First-principles data

When indium antimonide (Immm) (-1.5% biaxial strain parallel to (100), zero out-of-plane strain) is calculated with GGA-PBEsol, the avg. NN distance r<sub>NN</sub> is 2.950 Å, the smallest first-neighbour distance of antimony is 2.950 Å and the maximum first-shell bond length around antimony is 3.169 Å. We ran GGA-PBE on Cu<sub>3</sub>TeS<sub>3</sub>Cl (R3m) (+1% biaxial strain parallel to (11-20), zero out-of-plane strain) and found that its avg. NN distance r<sub>NN</sub> is 2.340 Å, its smallest first-neighbour distance of copper is 2.297 Å and its maximum first-shell bond length around copper is 2.481 Å. When a two-dimensional crystal of antimony (both in-plane lattice constants changed by +1%) is calculated with GGA-PBEsol, the avg. NN distance r<sub>NN</sub> is 2.823 Å, the vertical height h between the lowest and highest atoms is 2.793 Å, the smallest first-neighbour distance of antimony is 2.823 Å and the maximum first-shell bond length around antimony is 2.928 Å. When Hf<sub>4</sub>VCN<sub>4</sub> (R3m) (in the Hf<sub>4</sub>ZrCN<sub>4</sub> lattice) is calculated with GGA-PBE, the avg. NN distance r<sub>NN</sub> is 2.268 Å and the mean bond length between the V site and its 6 nearest neighbours is 2.223 Å. When tantalum diselenide (P6<sub>3</sub>/mmc) (in the TaS<sub>2</sub> lattice) is calculated with PBE+D3(BJ), the avg. NN distance r<sub>NN</sub> is 2.553 Å and the mean bond length between the Se site and its 3 nearest neighbours is 2.553 Å. We ran GGA-PBEsol on a sheet of TaSnSe4 (+1.2% biaxial strain in its plane) and found that its avg. NN distance r<sub>NN</sub> is 2.627 Å, its vertical height h between the lowest and highest atoms is 3.400 Å, its smallest first-neighbour distance of tantalum is 2.576 Å and its maximum first-shell bond length around tantalum is 2.622 Å. When HfTiSe2Te2 (P3m1) (-1.5% biaxial strain in the (0001) plane, other dimensions held) is calculated with r2SCAN+D3(BJ), the avg. NN distance r<sub>NN</sub> is 2.664 Å, the smallest first-neighbour distance of selenium is 2.542 Å and the maximum first-shell bond length around selenium is 2.628 Å. When a two-dimensional crystal of aluminum tribromide is calculated with GGA-PBEsol, the avg. NN distance r<sub>NN</sub> is 2.498 Å, the vertical height h between the lowest and highest atoms is 2.878 Å, the a-axis length is 6.330 Å and the mean bond length between the Al site and its 6 nearest neighbours is 2.498 Å. When SnGe<sub>2</sub>O<sub>6</sub> (C2) (in the SnSi<sub>2</sub>O<sub>6</sub> lattice) is calculated with GGA-PBEsol, the avg. NN distance r<sub>NN</sub> is 1.771 Å and the mean bond length between the Ge site and its 4 nearest neighbours is 1.757 Å. When CsMoO3 (Pm-3m) (on the lattice of CsMoF3) is calculated with GGA-PBEsol, the avg. NN distance r<sub>NN</sub> is 2.318 Å and the mean bond length between the O site and its 2 nearest neighbours is 2.140 Å. We ran GGA-PBE on VFe<sub>6</sub>Co<sub>5</sub> (Cmmm) (+4.5% [100]/[010] shear strain) (remark: doubtful) and found that its avg. NN distance r<sub>NN</sub> is 2.438 Å, its smallest first-neighbour distance of cobalt is 2.433 Å and its maximum first-shell bond length around cobalt is 2.519 Å. When Ti<sub>4</sub>InAlO<sub>2</sub> (P-6m2) (+1.6% biaxial strain parallel to (10-10), zero out-of-plane strain) is calculated with GGA-PBE, the avg. NN distance r<sub>NN</sub> is 2.344 Å, the smallest first-neighbour distance of indium is 3.001 Å and the maximum first-shell bond length around indium is 3.039 Å. When KCrAs<sub>2</sub>O<sub>7</sub> (C2) (-4.5% biaxial strain parallel to (001), zero out-of-plane strain) is calculated with GGA-PBEsol, the avg. NN distance r<sub>NN</sub> is 1.799 Å, the smallest first-neighbour distance of oxygen is 1.681 Å and the maximum first-shell bond length around oxygen is 1.777 Å. When Li<sub>12</sub>Mn<sub>4</sub>SO<sub>11</sub> (Amm2) (+3% biaxial strain parallel to (010), zero out-of-plane strain) is calculated with GGA-PBEsol (remark: not the ground state), the avg. NN distance r<sub>NN</sub> is 1.912 Å, the smallest first-neighbour distance of sulfur is 2.240 Å and the maximum first-shell bond length around sulfur is 2.253 Å. When Sn<sub>5</sub>Ge<sub>7</sub> (C2) (+3% biaxial strain parallel to (010), zero out-of-plane strain) is calculated with r²SCAN, the avg. NN distance r<sub>NN</sub> is 2.623 Å, the smallest first-neighbour distance of tin is 2.697 Å and the maximum first-shell bond length around tin is 2.929 Å. We ran GGA-PBEsol on GeSi2N4 (Pm) (+1.6% uniaxial strain along [100], other dimensions held) and found that its avg. NN distance r<sub>NN</sub> is 1.763 Å, its smallest first-neighbour distance of nitrogen is 1.728 Å and its maximum first-shell bond length around nitrogen is 1.849 Å. When a two-dimensional crystal of molybdenum disulphide (in the TaS<sub>2</sub> lattice) is calculated with GGA-PBE, the avg. NN distance r<sub>NN</sub> is 2.453 Å, the vertical height h between the lowest and highest atoms is 2.972 Å and the mean bond length between the Mo site and its 6 nearest neighbours is 2.453 Å. We ran GGA-PBE on MnAgP (P-62m) (in the MnNiP lattice) and found that its avg. NN distance r<sub>NN</sub> is 2.242 Å and its mean bond length between the Ag site and its 4 nearest neighbours is 2.252 Å. When BaCaHf<sub>2</sub>O<sub>6</sub> (P4/mmm) is calculated with GGA-PBE (remark: doubtful), the avg. NN distance r<sub>NN</sub> is 2.231 Å, the c is 8.300 Å and the mean bond length between the Hf site and its 6 nearest neighbours is 2.076 Å. When NiAs-type molybdenum mononitride (P6<sub>3</sub>/mmc) (-2.25% biaxial strain parallel to (11-20), zero out-of-plane strain) is calculated with GGA-PBE, the avg. NN distance r<sub>NN</sub> is 2.142 Å, the smallest first-neighbour distance of molybdenum is 2.142 Å and the maximum first-shell bond length around molybdenum is 2.146 Å. We ran GGA-PBEsol on a two-dimensional crystal of magnesium chloride and found that its avg. NN distance r<sub>NN</sub> is 2.498 Å, its vertical height h between the lowest and highest atoms is 2.744 Å, its a-axis length is 3.616 Å and its mean bond length between the Mg site and its 6 nearest neighbours is 2.498 Å. When cesium hexafluoroniobate (R-3) (uniaxial ε_[0001] = -1.5%, ε<sub>⊥</sub> = 0) is calculated with GGA-PBEsol, the avg. NN distance r<sub>NN</sub> is 2.057 Å, the smallest first-neighbour distance of niobium is 1.905 Å and the maximum first-shell bond length around niobium is 1.905 Å. We ran rev-vdW-DF2 on PdSeS (P21/c) (+2% uniaxial strain along [001], other dimensions held) and found that its avg. NN distance r<sub>NN</sub> is 2.306 Å, its smallest first-neighbour distance of sulfur is 2.131 Å and its maximum first-shell bond length around sulfur is 2.398 Å. When Sn2GeSi (R3m) (+3.6% biaxial strain in the (0001) plane, other dimensions held) is calculated with GGA-PBE, the avg. NN distance r<sub>NN</sub> is 2.694 Å, the smallest first-neighbour distance of tin is 2.663 Å and the maximum first-shell bond length around tin is 2.744 Å. We ran GGA-PBE on AgPd (P3m1) (+2.4% biaxial strain parallel to (11-20), zero out-of-plane strain) and found that its avg. NN distance r<sub>NN</sub> is 2.846 Å, its smallest first-neighbour distance of palladium is 2.846 Å and its maximum first-shell bond length around palladium is 2.902 Å. We ran GGA-PBE on HfGeSi<sub>2</sub>O<sub>8</sub> (I-4m2) (in the HfSnSi<sub>2</sub>O<sub>8</sub> lattice) and found that its avg. NN distance r<sub>NN</sub> is 1.734 Å and its mean bond length between the Ge site and its 8 nearest neighbours is 2.182 Å. When rutile germania (uniaxial ε_[100] = +1.6%, ε<sub>⊥</sub> = 0) is calculated with GGA-PBE, the avg. NN distance r<sub>NN</sub> is 1.903 Å, the smallest first-neighbour distance of germanium is 1.903 Å and the maximum first-shell bond length around germanium is 1.971 Å. When Na<sub>2</sub>Be<sub>3</sub>S<sub>4</sub> (P-6m2) (+2.4% biaxial strain parallel to (0001), zero out-of-plane strain) is calculated with GGA-PBEsol, the avg. NN distance r<sub>NN</sub> is 2.244 Å, the smallest first-neighbour distance of sulfur is 2.031 Å and the maximum first-shell bond length around sulfur is 2.078 Å. We ran GGA-PBEsol on Mg2Zn3O5 (I-4m2) (+1.5% uniaxial strain along [001], other dimensions held) and found that its avg. NN distance r<sub>NN</sub> is 1.982 Å, its smallest first-neighbour distance of zinc is 1.984 Å and its maximum first-shell bond length around zinc is 1.989 Å. When Sn<sub>3</sub>GeO<sub>8</sub> (Immm) (+2.25% [010]/[100] shear strain) is calculated with GGA-PBE, the avg. NN distance r<sub>NN</sub> is 1.987 Å, the smallest first-neighbour distance of oxygen is 1.936 Å and the maximum first-shell bond length around oxygen is 2.103 Å. We ran GGA-PBEsol on a two-dimensional crystal of TiSnSe<sub>4</sub> (both in-plane lattice constants changed by +0.8%) and found that its avg. NN distance r<sub>NN</sub> is 2.588 Å, its vertical height h between the lowest and highest atoms is 3.125 Å, its smallest first-neighbour distance of tin is 2.693 Å and its maximum first-shell bond length around tin is 2.744 Å. When CdInAlO<sub>4</sub> (Imma) (+2.4% biaxial strain parallel to (001), zero out-of-plane strain) is calculated with GGA-PBE, the avg. NN distance r<sub>NN</sub> is 2.051 Å, the smallest first-neighbour distance of oxygen is 1.949 Å and the maximum first-shell bond length around oxygen is 2.280 Å.